First-principles data

At the RPBE on r2SCAN+rVV10 geometries level, one Nb atom on a substrate-free 1T-PtS2 single layer with an isolated S vacancy in the upper atomic plane of S (remark: not checked against measurements; assumes that the spin changes freely; a lower state that displaces an atom of the sheet isn't counted) shows a barrier to pass through the sheet from its deepest site of 1.77 eV. At the r2SCAN+rVV10 level, one Ta atom on free-standing pristine monolayer 1T-SnS2 (remark: not checked against measurements; may not be converged; a lower state that displaces an atom of the sheet isn't counted) shows a barrier to pass through the sheet from its deepest site of 3.88 eV.